Calculated properties

| compound | system | theory | remark | Bader charge on the reacting W atom in the transition state [e] | Bader charge on the reacting C atom in the transition state [e] | Bader charge on the reacting H atom in the transition state [e] |
|---|---|---|---|---|---|---|
| bare W(110) | reaction HfCpCl3 → C5H4Cl3Hf* + H* (by C-H scission; HfCpCl3 = trichloro(cyclopentadienyl)hafnium) at a full inhibitor layer of butanethiol (bound by BuSH → C4H9* + S* + ½ H2; 2.7 per nm²), 1.48 nm² cell | r2SCAN+rVV10 | the inhibitors move aside, over an unknown barrier | 0.30 | -0.33 | -0.11 |